DFT results

When SnPo in F-43m is calculated with LDA, the formation energy per atom is 0.19 eV per atom.
We ran TPSS on WTeO6 in Cmmm (remark: doubtful: it includes the strain energy of another functional's geometry) and found that its formation energy per atom is -1.43 eV per atom.
We ran MACE-MPA-0+D3(BJ) (machine-learned potential) on SOI2 in P2_1/m (remark: doubtful: it relaxed to a cell whose proportions differ from the given one's by over 8%) and found that its formation energy per atom is -0.63 eV per atom.
We ran PET-MAD-S 1.6 (machine-learned potential) on P3Te2S2 in C2/m and found that its formation energy per atom is 0.23 eV per atom.
We ran rMS-RPBEl on Sc3InGaN5 in Imm2 and found that its formation energy per atom is -0.93 eV per atom.
We ran r2SCAN on YZnAl in P6_3/mmc and found that its formation energy per atom is -0.53 eV per atom.
We ran MACE-MPA-0 (machine-learned potential) on CsAgBr2Cl in I4/mmm and found that its formation energy per atom is -1.13 eV per atom.
When TiSe3 in Cmcm is calculated with LDA, the formation energy per atom is -0.90 eV per atom.